First-principles data

| crystal | functional | remark | Em of the Nb–vacancy complex on Rh sites [eV] |
|---|---|---|---|
| niobium diffusion in bulk face-centered cubic rhodium | RPBE | the same calculation in r2SCAN missed its lab check | 1.83 |